Computed values

Formula  Case  Functional  Remark  Result
cation–anion codoped Pca2₁ HfO₂ (Y on 6.25% of cation sites, H on 3.12% of anion sites)  zero stress, single Hf₃₀Y₂O₆₂H₂ SQS, single domain, axis 1 ∥ long axis, axis 3 ∥ P (fluorite reference)  r2SCAN+rVV10  not checked against measurements  C11 391 GPa; C22 403 GPa; C33 394 GPa; C23 132 GPa; C13 116 GPa; C12 153 GPa
wurtzite ZnO with Co on 33.3% of the cation sites  stress-free, one quasi-random Zn32Co16O48 cell, single domain  HSE  not checked against measurements; an electronic state is unsure  C11 210 GPa; C12 123 GPa; C13 107 GPa; C33 213 GPa; C44 40 GPa